First-principles data

At the r²SCAN on r²SCAN+rVV10 geometries level, a surface Co atom (bonded to 9 Co, and to C of the adsorbate; level with the adsorbate-free surface's top heavy atom; one of 3 alike) beside the adsorbed product of the step SiMe3* → SiMe2* + Me* (earlier: SiMe3(NMe2) dissociates at its bond to NMe2) on clean Co(0001) (adsorbed at an areal density of 1.19/nm²) (remark: the product may have lower forms) shows a ground-state q_Bader(Co) of 0.10 e, a Co Bader charge (core-hole state, incl. hole charge) of -0.01 e, a m_spin at the Co site (ground state) of 1.79 μ_B and an on-site spin magnetic moment μs of Co (XPS final state, with core hole) of 0.47 μ_B.